DFT results

PBE run on PbSnSeTe(11-20) surface (R3m), 4.4 Å thick film finished: E_vac − E_CBM = 3.53 eV
B3LYP run on Mg6ZnS7 (R-3m) finished: theoretical largest gap near E_F = 3.328 eV, theoretical occupied-unoccupied gap = 3.328 eV
r2SCAN run on ordered Zr0.25Ti0.75N (Cmmm), vanadium substitutional on zirconium, on 1 of 4 sublattice sites finished: density of states within about 0.4 eV of the Fermi energy = 0.398 states/eV per atom, spin polarization near E_F = -3.35 %, total spin magnetic moment of the cell = 1.01 μB, largest atomic spin magnetic moment = 1.446 μB
RPBE+D3 run on ordered Ga0.125Al0.875P (R3m), neutral phosphorus monovacancy (site 8 of 8), periodic cell with 48 atoms finished: largest atomic spin magnetic moment = 0.071 μB